## Mn4Na4PAs3 (P4mm), +0.8% isotropic strain within the (100) plane
SevenNet-l3i5 (machine-learned potential) results
strain energy: 0.312 meV/atom
⟨σ_∥⟩ (tension positive): 0.346 GPa

## Fe2Si3 (P-4c2), +1.5% axial strain along [100] at fixed cross-section
PBEsol results
remark: doubtful: the gap is so narrow that the bands may be inverted
average electron effective mass: 2.10 mₑ

## HgCdSTe (R3m)
SCAN results
remark: doubtful: it includes the strain energy of another functional's geometry
ΔE_f: -0.3 eV per atom

## Bi2Te3, sheet, +1% biaxial strain in its plane
HSE06@PBE results
calculated VBM–CBM gap: 1.3 eV

## TiSi3O8 (P3)
PBEsol results
ΔE_f: -2.8 eV per atom

## InSc4N5 (R-3m), +1% axial strain along [11-20] at fixed cross-section
LDA results
remark: doubtful
average electron effective mass: 0.36 mₑ

## Nb2ZrPb3O9 (Cmmm), +2.4% isotropic strain within the (001) plane
r2SCAN results
atomic volume: 14 Å³ per atom

## magnesium oxide
PBEsol results
maximum phonon frequency at Γ (simulation cell): 559.1 cm^-1